HfO$_{2}$(-111) (monoclinic, clean surface), surface Hf atom (bonded to 6 O, and to Cl of the adsorbate; 1.3 Å below the adsorbate-free surface's top heavy atom; one of 2 alike) beside intact adsorbed MoOCl4, areal coverage of 0.76 per square nanometer by r2SCAN ΔSCF on r2SCAN+rVV10 geometries (remark: its lab check passed, but had no case like this; its calibration, in a metal, may not carry over; less sure for a transition metal in a compound) => core-level Hf 4f7/2 binding energy (from the vacuum level of the adsorbate-free surface, calibrated to one measured line) 21.62 eV